{"formula": "orthorhombic-I HfO2", "sg": "Pbca", "case": "(010) surface, 15.0 Å film", "xc": "HISS+SOC", "ionization energy [eV]": 8.8}
{"formula": "Hf2ZrSnS8", "sg": "Pm", "case": "sheet, 1 layer", "xc": "r2SCAN+D3(BJ)", "ionization energy [eV]": 6.8}
{"formula": "NaAgCdSe2", "sg": "P3m1", "case": "(11-20) surface, 6.5 Å film", "xc": "r2SCAN meta-GGA", "ionization energy [eV]": 5.0}
{"formula": "CsNa2F3(010) slab", "sg": "Immm", "case": "6.9 Å film", "xc": "HSE12s", "ionization energy [eV]": 7.7}
{"formula": "In4PAsSb2(11-20) slab", "sg": "P3m1", "case": "4.4 Å film", "xc": "GGA-PBEsol", "ionization energy [eV]": 5.2}
{"formula": "Ba2InO3Cl(100) slab", "sg": "P4/nmm", "case": "8.4 Å film", "xc": "vdW-DF", "ionization energy [eV]": 4.6}
{"formula": "SrGe2I6", "sg": "C2/m", "case": "sheet, 1 layer", "xc": "HSE06 hybrid DFT", "ionization energy [eV]": 6.6}
{"formula": "NaFeGe2O6(001) slab", "sg": "C2/c", "case": "7.9 Å film", "xc": "HSE06 hybrid DFT", "remark": "not the ground state", "ionization energy [eV]": 7.2}
{"formula": "Rb2TeBr6 (rubidium hexabromotellurate)", "sg": "I4/m", "case": "(101) face, 12.4 Å film", "xc": "GGA-PBEsol", "ionization energy [eV]": 6.1}
{"formula": "K2Pt", "sg": "Fm-3m", "case": "(311) surface, 11.3 Å film", "xc": "GGA-PBEsol", "ionization energy [eV]": 2.9}
{"formula": "orthorhombic beryllium silicon nitride(010) slab", "sg": "Pna21", "case": "5.7 Å film", "xc": "HSE12s", "ionization energy [eV]": 7.6}
{"formula": "Mg2MnCl6", "sg": "C2/m", "case": "nanosheet, 1 layer", "xc": "r2SCAN+rVV10", "ionization energy [eV]": 6.9}
{"formula": "Cd3ZnS4", "sg": "R3m", "case": "(11-20) surface, 4.0 Å film", "xc": "r2SCAN meta-GGA", "ionization energy [eV]": 6.3}
{"formula": "Ca2CuFeO3S", "case": "film, in (100) orientation,, about 8 Å thick, with Al for the outermost Fe", "xc": "r2SCAN meta-GGA", "remark": "doubtful", "ionization energy [eV]": 3.7}
{"formula": "NaLi2Sb(110) slab", "sg": "Fm-3m", "case": "12.0 Å film", "xc": "MS0", "ionization energy [eV]": 3.8}
{"formula": "K2SrZn2S4(010) slab", "sg": "C2/m", "case": "6.0 Å film", "xc": "GGA-PBEsol", "ionization energy [eV]": 2.9}
{"formula": "In4AlP5(100) slab", "sg": "I-4m2", "case": "8.2 Å film", "xc": "r2SCAN+D4", "ionization energy [eV]": 5.5}
{"formula": "PbSnTe2(11-20) slab", "sg": "R-3m", "case": "9.0 Å film", "xc": "HSE06 hybrid DFT", "ionization energy [eV]": 4.8}
{"formula": "Pb3Se2Te(110) slab", "sg": "P2/m", "case": "11.4 Å film", "xc": "HSE06 hybrid DFT", "ionization energy [eV]": 5.0}
{"formula": "HfZrPtSe6", "sg": "Cm", "case": "nanosheet, 2 layers", "xc": "mBEEF", "ionization energy [eV]": 5.8}
{"formula": "Ca3SeC3(11-20) slab", "sg": "P-6m2", "case": "8.1 Å film", "xc": "GGA-PBEsol", "ionization energy [eV]": 3.2}
{"formula": "FrKI2", "sg": "R-3m", "case": "(11-20) surface, 13.0 Å film", "xc": "HISS", "ionization energy [eV]": 6.1}
{"formula": "BaMgS2", "sg": "Pmmn", "case": "(100) surface, 12.5 Å film", "xc": "HISS", "ionization energy [eV]": 5.7}
{"formula": "B4CO4", "case": "film, in (110) orientation,, about 12 Å thick (on the ordered crystal's own axes), with S for the outermost O", "xc": "HSE06 hybrid DFT", "ionization energy [eV]": 6.9}
{"formula": "BaSrSbI", "sg": "R3m", "case": "(11-20) surface, 9.8 Å film", "xc": "r2SCAN meta-GGA", "ionization energy [eV]": 3.6}
{"formula": "CdGeBr4", "sg": "C2/m", "case": "nanosheet, 1 layer", "xc": "r2SCAN+rVV10", "ionization energy [eV]": 6.7}
{"formula": "SrCuInSe3", "sg": "P21/m", "case": "(010) surface, 6.1 Å film", "xc": "GGA-PBEsol", "ionization energy [eV]": 4.4}
{"formula": "Cd3STe2", "sg": "Imm2", "case": "(100) surface, 11.1 Å film", "xc": "r2SCAN meta-GGA", "ionization energy [eV]": 5.7}
{"formula": "KLi2AsBr6(11-20) slab", "sg": "R-3", "case": "13.4 Å film", "xc": "DFT-LDA", "ionization energy [eV]": 6.9}
{"formula": "Pb4SnS2Se3(11-20) slab", "sg": "R-3m", "case": "6.4 Å film", "xc": "r2SCAN meta-GGA", "ionization energy [eV]": 4.1}
{"formula": "ZnPSeS2", "sg": "C2/m", "case": "nanosheet, 2 layers", "xc": "mTASK", "ionization energy [eV]": 6.1}
{"formula": "LaSeO3F(010) slab", "sg": "P21/m", "case": "11.1 Å film", "xc": "HSE12s", "remark": "doubtful: the cells may differ in a second way, such as a distortion that only some of them made, so their differences needn't come from the stated change", "ionization energy [eV]": 7.4}